First-principles data

Within DFT-HSE06, Tl2SnF6 in P-3m1 is found to have a calculated direct gap Eg^dir of 5.44 eV.
The (001) surface of Ge2TeS3 in C2, no. 5 (differently terminated) was studied in r2SCAN+rVV10 (remark: perhaps lowered by a distortion), where its surface energy σ equals 0.56 J/m².
Within r2SCAN+rVV10, titanium monochloride (TiCl) in R-3m, no. 166 is found to have a density of 3.69 g cm⁻³, a decomposition energy ΔEd (compound minus competing phases) of -56 meV/atom, a cohesive energy of 4.57 eV atom⁻¹ and a total DOS at the Fermi energy of 0.21 per eV per atom.
Within r2SCAN+rVV10, UOF4 in R3m is found to have a heat of formation of -3.46 eV atom⁻¹. Measurements on UOF4 (phase not stated) find a formation enthalpy of -1924.6 kJ/mol, or -3.3245 eV/atom (298.15 K).
Within an optimally tuned hybrid, Er4Cu(C2O4)2(HPO3)4(OH)·7H2O in P1, no. 1 (remark: 4f levels left out) is found to have a calculated electronic band gap of 5.46 eV.
cesium aluminum tungstate (CsAlW2O8) in P-3m1, no. 164 was studied in DFT-r2SCAN, where its density equals 4.95 g cm⁻³, its decomposition energy ΔEd (compound minus competing phases) equals 23 meV/atom and its cohesive energy equals 6.14 eV atom⁻¹.
monoclinic GaAlO3 was studied in G0W0@r2SCAN, before the exciton, where its calculated fundamental gap from G0W0 without electron–hole interaction equals 6.21 eV.
Within r2SCAN+rVV10, the (001) surface of Ca2Y3Au4 in I4/mmm, no. 139 is found to have a surface energy σ of 0.53 J/m².